We ran PET-OMat-S (machine-learned potential) on Ag2 Au2 Pt1 (P2/m) (superlattice, 1/1 stacking) and found that its bulk modulus B_0 is 133 GPa.
We ran GFN1-xTB (tight binding) on WMoSe2S2 (P-6m2) (2 + 2 superlattice) (remark: doubtful: it relaxed to a cell whose proportions differ from the given one's by over 8%) and found that its bulk modulus B_0 is 56 GPa.
When ordered Al0.5Ga0.5P0.5As0.25Sb0.25 (C2) (superlattice, 1/1 stacking) is calculated with PET-OMat-S (machine-learned potential), the bulk modulus B_0 is 65 GPa.
We ran PET-MAD-S 1.6 (machine-learned potential) on ordered GaSb0.5As0.5 (P-4m2) (superlattice, 3/3 stacking) and found that its bulk modulus B_0 is 56 GPa.
When Hf1 Pd1 Si4 Ti1 Zr1 (Pm) (superlattice, 1/1 stacking) is calculated with PET-OMat-S (machine-learned potential), the bulk modulus B_0 is 134 GPa.
We ran SevenNet-0 (machine-learned potential) on Al2AsP (R3m) (1 + 1 superlattice) and found that its bulk modulus B_0 is 83 GPa.
We ran SevenNet-l3i5 (machine-learned potential) on La2MnCoSiGe (Pmm2) (1 + 1 superlattice) and found that its bulk modulus B_0 is 57 GPa.
When ordered Mo0.5W0.5GeSi (Cmm2) (superlattice, 2/2 stacking) is calculated with PET-OMat-S (machine-learned potential), the bulk modulus B_0 is 183 GPa.
We ran PET-OMat-S (machine-learned potential) on Cu3 Ir2 Ni3 (P2/m) (superlattice, 1/1 stacking) and found that its bulk modulus B_0 is 203 GPa.
We ran PET-OMat-S (machine-learned potential) on As2 Mg1 V1 (P6_3/mmc) and found that its bulk modulus B_0 is 75 GPa.
We ran SevenNet-l3i5+D3(BJ) (machine-learned potential) on Ga1 In1 N3 Sc1 (Pm) (superlattice, 1/1 stacking) and found that its bulk modulus B_0 is 148 GPa.
When Hf1 S1 Se1 (P3m1) (superlattice, 3/3 stacking) is calculated with PET-OMAD-S+D3(BJ) (machine-learned potential), the bulk modulus B_0 is 46 GPa.
When La1 Th1 Zn4 (Pmmm) (superlattice, 1/1 stacking) is calculated with MACE-MPA-0 (machine-learned potential), the bulk modulus B_0 is 52 GPa.
When Ag1 C2 Mn6 Zn1 (P4/mmm) is calculated with PET-OMat-S (machine-learned potential), the bulk modulus B_0 is 107 GPa.
When Ag1 C1 Mn6 N1 Zn1 (P4/mmm) (superlattice, 2/2 stacking) is calculated with PET-OMat-S (machine-learned potential), the bulk modulus B_0 is 91 GPa.
We ran MACE-MPA-0+D3(BJ) (machine-learned potential) on ordered In0.5Al0.25Ga0.25As0.25Sb0.75 (Pmm2) (superlattice, 1/1 stacking) and found that its bulk modulus B_0 is 52 GPa.
We ran GFN1-xTB (tight binding) on CuAu-ordered Ga2PAs (P-4m2) and found that its bulk modulus B_0 is 63 GPa.
When tungsten sulfoselenide (P-6m2) (superlattice, 2/2 stacking) is calculated with PBE+D3(BJ), the bulk modulus B_0 is 62 GPa.
When ordered TaGe0.25Si1.75 (Imm2) is calculated with SevenNet-l3i5 (machine-learned potential), the bulk modulus B_0 is 239 GPa.
When Ag1 Ni2 Sn1 (Pmm2) is calculated with MACE-MPA-0 (machine-learned potential), the bulk modulus B_0 is 118 GPa.
We ran MACE-MPA-0 (machine-learned potential) on C1 Hf1 Mo2 N3 Ti1 (P3m1) (superlattice, 1/1 stacking) and found that its bulk modulus B_0 is 303 GPa.
When Al1 Na1 S2 (P3m1) is calculated with SevenNet-l3i5 (machine-learned potential), the bulk modulus B_0 is 32 GPa.
We ran DFT (LDA) on PbSi2Ge3 (Imm2) and found that its bulk modulus B_0 is 70 GPa.
When Janus SnSSe (P3m1) is calculated with DFT (LDA), the bulk modulus B_0 is 49 GPa.
When B2 Co1 Fe1 (Amm2) is calculated with PET-OMat-S (machine-learned potential), the bulk modulus B_0 is 281 GPa.
We ran MACE-MPA-0 (machine-learned potential) on ordered YTa0.5Nb0.5O4 (P-1) (superlattice, 2/2 stacking) and found that its bulk modulus B_0 is 138 GPa.
We ran DFT-PBEsol on Sc2TaNbRu4 (P4/nmm) (2 + 2 superlattice) and found that its bulk modulus B_0 is 219 GPa.
We ran RPBE on Ag1 Ba1 Bi1 (P6_3/mmc) and found that its bulk modulus B_0 is 33 GPa.
When Ag3Au3InSn (P-6m2) (1 + 1 superlattice) is calculated with PET-OMAD-S (machine-learned potential), the bulk modulus B_0 is 106 GPa.
We ran DFT-PBEsol on ordered ThNBr0.5Cl0.5 (P2_1/m) (superlattice, 2/2 stacking) and found that its bulk modulus B_0 is 79 GPa.
We ran PET-OMAD-S (machine-learned potential) on Hf2Ti2CN (P2) (2 + 2 superlattice) and found that its bulk modulus B_0 is 155 GPa.
We ran DFT (LDA) on KGeSb (P63mc) and found that its bulk modulus B_0 is 31 GPa.